DFT results

TiPdPt14 in P4/mmm | r²SCAN | average QTAIM atomic volume of Ti 8.6 Å³ | average QTAIM atomic volume of Pd 13.3 Å³ | average QTAIM atomic volume of Pt 15.8 Å³
Y6P2SeS3 in C2/m | r²SCAN | average QTAIM atomic volume of Y 15.3 Å³ | average QTAIM atomic volume of P 30.0 Å³ | average QTAIM atomic volume of Se 30.6 Å³ | average QTAIM atomic volume of S 28.0 Å³
Na3Co2SbO6 in C2/m | r2SCAN+U | average QTAIM atomic volume of Na 7.7 Å³ | average QTAIM atomic volume of Co 9.4 Å³ | average QTAIM atomic volume of Sb 9.1 Å³ | average QTAIM atomic volume of O 13.7 Å³
B₂InMgO₆ in #148 | r²SCAN | average QTAIM atomic volume of Mg 4.7 Å³ | average QTAIM atomic volume of In 11.3 Å³ | average QTAIM atomic volume of B 1.5 Å³ | average QTAIM atomic volume of O 13.6 Å³
Al₉Co₃La₂ in #15 | r²SCAN | average QTAIM atomic volume of La 21.1 Å³ | average QTAIM atomic volume of Co 24.4 Å³ | average QTAIM atomic volume of Al 13.0 Å³
Mg₃PtRh₂ in #123 | r²SCAN | average QTAIM atomic volume of Mg 5.1 Å³ | average QTAIM atomic volume of Rh 24.2 Å³ | average QTAIM atomic volume of Pt 25.8 Å³
Pd₉Te₂Zr in #123 | r²SCAN | average QTAIM atomic volume of Zr 12.2 Å³ | average QTAIM atomic volume of Pd 16.4 Å³ | average QTAIM atomic volume of Te 19.9 Å³
AlCsF₆V in #74 | r2SCAN+U | average QTAIM atomic volume of Cs 36.0 Å³ | average QTAIM atomic volume of Al 3.0 Å³ | average QTAIM atomic volume of V 10.3 Å³ | average QTAIM atomic volume of F 14.1 Å³
NaO₈TlW₂ in #13 | r²SCAN | average QTAIM atomic volume of Na 8.2 Å³ | average QTAIM atomic volume of Tl 15.1 Å³ | average QTAIM atomic volume of W 9.1 Å³ | average QTAIM atomic volume of O 13.9 Å³
SbSe in #12 | r2SCAN+rVV10 | average QTAIM atomic volume of Sb 27.5 Å³ | average QTAIM atomic volume of Se 31.6 Å³
Sr5YS6 in C2/m | r2SCAN+rVV10 | average QTAIM atomic volume of Sr 18.7 Å³ | average QTAIM atomic volume of Y 15.6 Å³ | average QTAIM atomic volume of S 33.4 Å³
Al₈LaPd₂ in #12 | r²SCAN | average QTAIM atomic volume of La 22.6 Å³ | average QTAIM atomic volume of Pd 31.9 Å³ | average QTAIM atomic volume of Al 13.8 Å³
Mg₂PdSi in #160 | r²SCAN | average QTAIM atomic volume of Mg 6.7 Å³ | average QTAIM atomic volume of Pd 30.1 Å³ | average QTAIM atomic volume of Si 26.8 Å³
AgCuGa₄ in #123 | r²SCAN | average QTAIM atomic volume of Cu 14.7 Å³ | average QTAIM atomic volume of Ag 21.0 Å³ | average QTAIM atomic volume of Ga 17.3 Å³
Ge₃Sc₈SeTe₄ in #166 | r²SCAN | average QTAIM atomic volume of Sc 12.0 Å³ | average QTAIM atomic volume of Ge 32.1 Å³ | average QTAIM atomic volume of Te 37.2 Å³ | average QTAIM atomic volume of Se 30.7 Å³
BFe₅Si₂ in #140 | r²SCAN | average QTAIM atomic volume of Fe 10.3 Å³ | average QTAIM atomic volume of Si 12.1 Å³ | average QTAIM atomic volume of B 8.4 Å³
Ca₂Rh₃Sb in #166 | r²SCAN | average QTAIM atomic volume of Ca 13.2 Å³ | average QTAIM atomic volume of Rh 21.9 Å³ | average QTAIM atomic volume of Sb 22.0 Å³
C₁₄H₄₂CdN₄O₁₆ in #5 | r2SCAN+rVV10 | average QTAIM atomic volume of N 12.5 Å³ | average QTAIM atomic volume of H 3.9 Å³ | average QTAIM atomic volume of Cd 14.8 Å³ | average QTAIM atomic volume of C 6.9 Å³ | average QTAIM atomic volume of O 17.5 Å³
F₂OPd₂ in #141 | r²SCAN | average QTAIM atomic volume of Pd 20.1 Å³ | average QTAIM atomic volume of O 9.8 Å³ | average QTAIM atomic volume of F 16.1 Å³
La6N2Se3S in C2/m | r²SCAN | average QTAIM atomic volume of La 22.4 Å³ | average QTAIM atomic volume of N 18.3 Å³ | average QTAIM atomic volume of Se 31.8 Å³ | average QTAIM atomic volume of S 26.6 Å³
Br₄HgInRb in #12 | r2SCAN+rVV10 | average QTAIM atomic volume of Rb 30.6 Å³ | average QTAIM atomic volume of Hg 43.0 Å³ | average QTAIM atomic volume of In 19.3 Å³ | average QTAIM atomic volume of Br 41.9 Å³
Cr₂InMnO₆ in #1 | r2SCAN+U | average QTAIM atomic volume of Mn 8.2 Å³ | average QTAIM atomic volume of In 11.6 Å³ | average QTAIM atomic volume of Cr 7.8 Å³ | average QTAIM atomic volume of O 11.7 Å³
Al₄As₂BaO₁₂ in #87 | r²SCAN | average QTAIM atomic volume of Ba 23.7 Å³ | average QTAIM atomic volume of Al 3.2 Å³ | average QTAIM atomic volume of As 5.8 Å³ | average QTAIM atomic volume of O 12.4 Å³
Nb₂V₂W₃ in #12 | r²SCAN | average QTAIM atomic volume of Nb 14.8 Å³ | average QTAIM atomic volume of V 11.8 Å³ | average QTAIM atomic volume of W 19.0 Å³